Calculations on a neutral Ir monovacancy (V_{Ir}) in AsIrOY (space group P4/nmm) (32-atom cell) with PBEsol yield a DOS within ~0.4 eV of EF of 0.308 states/eV per atom.
Calculations on Pt-site Cu (Cu_{Pt}) (site 3 of 4) in MoPt9In2 intermetallic (space group P4/mmm) (1 in 18) with r2SCAN yield a DOS within ~0.4 eV of EF of 0.556 states/eV per atom.
Calculations on Pd9CuBi2 intermetallic (space group P4/mmm) with N12 yield a DOS within ~0.4 eV of EF of 0.666 states/eV per atom.
With GFN1-xTB (tight binding), we obtain for neutral antisite Se on the S sublattice (Se_{S}) (site 1 of 3) in NbS6Se2W3 (space group P-6m2) (36-atom cell) a DOS within ~0.4 eV of EF of 0.343 states/eV per atom.
Calculations on Ru-site Fe (Fe_{Ru}) in MgRuIn2 intermetallic (space group Cmcm) (1 in 6) with HSE06 yield a DOS within ~0.4 eV of EF of 0.323 states/eV per atom, a spin polarization around the Fermi energy of 7.69 %, a total magnetic moment per cell of 2.844 μ_B and a highest spin moment of any atom of 3.267 μ_B.
With HSE06, we obtain for CuSnSb (space group P3m1) a DOS within ~0.4 eV of EF of 0.347 states/eV per atom.
With r2SCAN+SOC, we obtain for Pb substituting for Ga in CaZn3Ga (space group I4mm) (1 in 5) a DOS within ~0.4 eV of EF of 0.369 states/eV per atom.
Calculations on a neutral Ge-on-Se antisite (site 1 of 5) in Sn3Ge2Se10 (space group P-3m1) (45-atom cell) with r2SCAN+rVV10 (remark: doubtful: it relaxed to a cell whose proportions differ from the given one's by over 8%) yield a DOS within ~0.4 eV of EF of 0.257 states/eV per atom.
Calculations on Fe2Pd2NiPt5 intermetallic (space group P1) with PBEsol yield a DOS within ~0.4 eV of EF of 0.988 states/eV per atom, a spin polarization around the Fermi energy of -23.39 %, a highest spin moment of any atom of 3.093 μ_B and a mixing energy relative to FePdNi3 and FePdPt3 in the P-1 structure of -12.29 meV atom⁻¹.
Calculations on Mg2Cd3AgCu2 intermetallic (space group C222) with HSE06 yield a DOS within ~0.4 eV of EF of 0.234 states/eV per atom.
Calculations on La4Zn4Al3In intermetallic (space group Pm) with PBEsol yield a DOS within ~0.4 eV of EF of 0.619 states/eV per atom, a GH of 38.98 GPa, a VRH Young's modulus of 95.75 GPa, a frequency of the highest optical mode at Γ in the computed cell of 310.7 cm⁻¹, a mixing energy relative to LaZnAl and LaZnIn in the C2/m structure of 3.577 meV atom⁻¹ and a Poisson's ratio (Voigt–Reuss–Hill average) of 0.228.
Calculations on Cd substituting for Zn (site 2 of 2) in Zr4NiZn3 (space group P4/mmm) (1 in 12) with vdW-DF2 yield a DOS within ~0.4 eV of EF of 0.837 states/eV per atom.
Calculations on Ca5Mg intermetallic (space group P-62m) with r2SCAN yield a DOS within ~0.4 eV of EF of 1.040 states/eV per atom.
With MS0, we obtain for a neutral Si-on-C antisite in GeSi3C (space group R-3m) (40-atom cell) a DOS within ~0.4 eV of EF of 0.038 states/eV per atom.
With SCAN, we obtain for Zr4Ag3Pd5Sn4 intermetallic (space group P-43m) a DOS within ~0.4 eV of EF of 0.307 states/eV per atom.
Calculations on a neutral Pd vacancy in TiPt9Pd2 (space group P4/mmm) (24-atom cell) with r2SCAN+SOC yield a DOS within ~0.4 eV of EF of 0.976 states/eV per atom.